Calculated properties

| Compound | Symmetry | Case | Theory | Quadrupole coupling constant e²qQ/h of ⁷⁵As [MHz] | Atomic spin population (Voronoi partitioning) [electrons] |
|---|---|---|---|---|---|
| zinc-blende GaAs | F-43m | B on Ga's site next to interstitial H, charge 0, spin 1/2, about C3v symmetry, nucleus: As with 4 Ga at 2.44 to 2.46 Å, 3.74 Å from the atom with the most spin, mean of 3 alike | PBEsol on HSE06 geometries | -2.70 | 0.030 |